Calculated properties

crystal	space group	system	theory	remark	result
TaTiVWS8	P2/m	-	PBEsol+DMFT	-	largest long-lived d-shell local moment in the paramagnetic state 1.363 Bohr magnetons; largest unscreened (instantaneous) d-shell local moment 2.157 Bohr magnetons; mass enhancement m*/m 1.907
C5FeO5	C2/c, no. 15	external pressure of 1.5 GPa	DD-r2SCANH	-	calculated band gap 6.49 eV
Nb2Re2S7Te	Pm	+0.5% uniaxial strain along [010]	r2SCAN+D3(BJ)	-	calculated smallest direct gap 1.166 eV
SeO2	P212121	+1.2% shear strain between [100] and [001]	MGGAC	doubtful	effective mass of electrons 1.63 m_0